First-principles data

When RbK2CuSe2 (space group I4/mmm) is calculated with DFT-r2SCAN (remark: doubtful), the directionally averaged hole effective mass (harmonic mean) is 6.371 m₀.
We ran DFT-r2SCAN on K2PF5 (space group No. 107) (remark: doubtful) and found that its directionally averaged hole effective mass (harmonic mean) is 4.442 m₀.
When Ag2HfBr5Cl (space group No. 8) is calculated with rVV10 (remark: doubtful), the directionally averaged hole effective mass (harmonic mean) is 1.475 m₀.
We ran DFT-PBEsol on Ba3Be3AsP2H3 (space group No. 146) and found that its directionally averaged hole effective mass (harmonic mean) is 2.177 m₀, its VRH shear modulus G is 47.12 GPa, its modulus of elasticity (Hill average) is 112.8 GPa, its highest Gamma-point phonon wavenumber of the calculated cell is 1479 1/cm, its mixing energy relative to BaBePH and BaBeAsH in the P3m1 structure is 0.059 meV per atom and its polycrystalline Poisson's ratio ν (Hill average) is 0.197.
When MgCd3Te3Se (space group No. 6) is calculated with DFT-PBEsol, the directionally averaged hole effective mass (harmonic mean) is 0.257 m₀, the VRH shear modulus G is 13.07 GPa, the modulus of elasticity (Hill average) is 35.50 GPa, the highest Gamma-point phonon wavenumber of the calculated cell is 260.1 1/cm, the polycrystalline Poisson's ratio ν (Hill average) is 0.359 and the longitudinal sound velocity vl (polycrystalline) is 3.351 km s⁻¹.
We ran r2SCAN+rVV10 on Cd4MgSe2Te3 (space group No. 44) and found that its directionally averaged hole effective mass (harmonic mean) is 0.308 m₀.
We ran DFT-r2SCAN on In2BP3 (space group No. 119) and found that its directionally averaged hole effective mass (harmonic mean) is 0.194 m₀.
We ran DFT (LDA) on ordered AuBr0.5I0.5 (space group No. 113) and found that its directionally averaged hole effective mass (harmonic mean) is 0.544 m₀.
When Al3InSnO8 (space group Cm) is calculated with DFT-PBEsol (remark: doubtful), the directionally averaged hole effective mass (harmonic mean) is 3.616 m₀.
When KLi2Sb (space group No. 166) is calculated with DFT-r2SCAN, the directionally averaged hole effective mass (harmonic mean) is 0.344 m₀.
We ran DFT-r2SCAN on GaAl6P4As3 (space group R3m) and found that its directionally averaged hole effective mass (harmonic mean) is 0.360 m₀, its VRH shear modulus G is 49.25 GPa, its modulus of elasticity (Hill average) is 123.4 GPa, its elastic stiffness coefficient c11 is 158.2 GPa and its elastic stiffness coefficient c12 is 50.77 GPa.
We ran v2-sregTM on ScPdAs (space group No. 216) and found that its directionally averaged hole effective mass (harmonic mean) is 0.207 m₀.
We ran mTASK on Ga2Al4P5As (space group No. 156) and found that its directionally averaged hole effective mass (harmonic mean) is 0.405 m₀.
When BaSeI (space group No. 71) is calculated with DFT-PBEsol (remark: doubtful), the directionally averaged hole effective mass (harmonic mean) is 1.876 m₀.
When PoSe2 (space group No. 12) is calculated with r2SCAN+rVV10 (remark: doubtful), the directionally averaged hole effective mass (harmonic mean) is 0.249 m₀.
When GeC2O4 (space group No. 15) is calculated with DFT (LDA), the directionally averaged hole effective mass (harmonic mean) is 1.617 m₀, the VRH shear modulus G is 9.78 GPa, the modulus of elasticity (Hill average) is 24.63 GPa and the polycrystalline Poisson's ratio ν (Hill average) is 0.259.
We ran DFT (LDA) on CsKRbLaI6 (space group No. 146) and found that its directionally averaged hole effective mass (harmonic mean) is 5.543 m₀, its VRH shear modulus G is 2.54 GPa, its modulus of elasticity (Hill average) is 6.97 GPa, its elastic stiffness coefficient c11 is 12.79 GPa, its elastic stiffness coefficient c12 is 8.77 GPa and its elastic stiffness coefficient c13 is 6.71 GPa.
When MgHg2Te3 (space group Cmc21) is calculated with optB86b-vdW (remark: doubtful: the gap is so narrow that the bands may be inverted), the directionally averaged hole effective mass (harmonic mean) is 0.089 m₀.
We ran DFT-r2SCAN on MgHg2ZnS4 (space group No. 160) and found that its directionally averaged hole effective mass (harmonic mean) is 0.314 m₀.
When ordered CdS0.75Te0.25 (space group No. 115) is calculated with DFT-PBEsol (remark: doubtful), the directionally averaged hole effective mass (harmonic mean) is 0.205 m₀.
When CuCNTe (space group No. 160) is calculated with DFT (LDA), the directionally averaged hole effective mass (harmonic mean) is 0.290 m₀.
We ran mBEEF on Sc2InAlN4 (space group Cm) and found that its directionally averaged hole effective mass (harmonic mean) is 0.566 m₀.
When ScIn3S6 (space group No. 146) is calculated with r2SCAN+D3(BJ), the directionally averaged hole effective mass (harmonic mean) is 0.950 m₀.
When Be2Hg2ZnS5 (space group No. 119) is calculated with DFT-PBEsol, the directionally averaged hole effective mass (harmonic mean) is 0.316 m₀.
We ran r2SCAN+D4 on GaAsO4 (space group No. 141) and found that its directionally averaged hole effective mass (harmonic mean) is 2.034 m₀.
When KYIn2I3Cl3 (space group No. 1) is calculated with DFT-r2SCAN (remark: doubtful), the directionally averaged hole effective mass (harmonic mean) is 1.018 m₀.
When ZnLa2SiO6 (space group No. 148) is calculated with EV93 (remark: doubtful), the directionally averaged hole effective mass (harmonic mean) is 1.419 m₀.
When SnGe3Si6 (space group Imm2) is calculated with DFT-r2SCAN (remark: doubtful: the gap is so narrow that the bands may be inverted), the directionally averaged hole effective mass (harmonic mean) is 0.173 m₀.
We ran DFT-HSE06 on Ge4S5O3 (space group No. 1) and found that its directionally averaged hole effective mass (harmonic mean) is 2.006 m₀, its VRH shear modulus G is 18.78 GPa, its modulus of elasticity (Hill average) is 43.49 GPa, its highest Gamma-point phonon wavenumber of the calculated cell is 855.8 1/cm, its mixing energy relative to GeO2 and GeS2 in the P41212 structure is 58.73 meV per atom and its polycrystalline Poisson's ratio ν (Hill average) is 0.158.
When ScZn2SbS3O3 (space group No. 1) is calculated with DFT-r2SCAN (remark: doubtful), the directionally averaged hole effective mass (harmonic mean) is 1.373 m₀.
We ran HSE06+D3(BJ) on LaY3TeSe3At4 (space group No. 8) and found that its directionally averaged hole effective mass (harmonic mean) is 0.456 m₀ and its mixing energy relative to La4TeSe3At4 and Y4TeSe3At4 in the Cm structure is 2.278 meV per atom.
We ran r2SCAN+rVV10 on Al2SiGeTe6 (space group No. 8) and found that its directionally averaged hole effective mass (harmonic mean) is 0.360 m₀, its highest Gamma-point phonon wavenumber of the calculated cell is 408.3 1/cm and its mixing energy relative to AlSiTe3 and AlGeTe3 in the C2/m structure is 0.792 meV per atom.